Compound, Symmetry, System, Functional, Remark, Electron affinity [eV], experimental value
CrSiTe3, -, sheet, LDA+U, -, 4.83, -
Cu2SnS3, Cc, "(010) surface, 17.1 Å film", GGA-PBEsol, -, 4.91, -
(110)-oriented beta-cristobalite silicon(IV) oxide surface, I-42d, 8.8 Å film, GGA-PBEsol, -, 4.47, SiO2 (amorphous): electron affinity = 0.9 eV (298 K)
magnesium monoxide (MgO), Fm-3m, "(001) facet, 12.5 Å film", HSE06@PBE, -, 1.22, MgO (Fm-3m): electron affinity = 1 eV
(001)-oriented orthorhombic barium dichloride surface, -, 9.4 Å film, PBEsol+D3, -, 1.77, -
YPbPS, P4/mmm, "(110) surface, 5.8 Å film", rev-vdW-DF2, -, 3.08, -
lithium chloride (LiCl), P6_3mc, "(10-10) facet, 3.4 Å film", HSE, -, 1.40, -
Bi3SbTe4Se2, -, nanosheet, LDA, doubtful, 4.73, -
(11-20)-oriented MgZnO2 surface, P3m1, 9.9 Å film, HSE06@PBE, -, 3.51, -
BeSiP2, -, "thin film exposing the (11-20) face, about 11 Å thick (on the ordered crystal's own axes), with As for the outermost P", GGA-PBEsol, -, 5.03, -
GeSiN2O, Cc, "(010) surface, 8.5 Å film", HSE06@PBE, -, 3.87, -
(110)-oriented 3C-carborundum surface, -, "15.4 Å film, hydrogen-capped", r²SCAN, -, 3.19, -